Simulation summary

With PBEsol on HSE06 geometries, we obtain for the Au–B complex (Au_Si–B_Si) in diamond cubic elemental silicon (Fd-3m) (charge 0, spin 1, about C1 symmetry, nucleus: Si with 4 Si at 2.35 to 2.36 Å, 6.81 Å from the atom with the most spin) (remark: the ground state is unsure; the isotropic part lacks core polarization) an isotropic ²⁹Si hyperfine coupling a of -10.8 MHz and an axial ²⁹Si hyperfine coupling b (A∥ = a + 2b) of -1.96 MHz. Calculations on the Cl–vacancy complex (Cl_C–Va_C) in 4H-carborundum (P63mc) (4H polytype, charge +2, spin 1/2, on the quasi-cubic site of C and the quasi-cubic site of C, about C1 symmetry, nucleus: Si with 2 C at 2.01 to 2.04 Å and 3 Si at 2.30 to 2.65 Å, 2.65 Å from the atom with the most spin) with r²SCAN on HSE06 geometries (remark: the isotropic part lacks core polarization) yield an isotropic ²⁹Si hyperfine coupling a of 74.1 MHz and an axial ²⁹Si hyperfine coupling b (A∥ = a + 2b) of -9.34 MHz. Calculations on a vacant N site (Va_N) in beta-trisilicon tetranitride (charge -2, spin 1/2, on the N site with 3 Si at a mean 1.74 Å, about Cs symmetry, nucleus: Si with 3 N at 1.83 to 1.91 Å and 2 Si at 2.47 Å, with the most spin) with HSE06 hybrid DFT (remark: the isotropic part lacks core polarization) yield an isotropic ²⁹Si hyperfine coupling a of -541 MHz and an axial ²⁹Si hyperfine coupling b (A∥ = a + 2b) of -16.9 MHz.